Task: estimate the r2SCAN result for Rh incorporated on the Ni sublattice in cubic NiAl (nickel monoaluminide) (space group #221) (remark: not checked against measurements).
Answer: formation energy above that of the most favorable Rh site, at the Ni-rich extreme where the formation energy of a native defect falls to zero 0.00 eV, formation energy above that of the most favorable Rh site, at the Al-rich extreme where the formation energy of a native defect falls to zero 0.00 eV and relative formation energy of Rh (most stable site = 0) at chemical potentials midway between the two limits 0.00 eV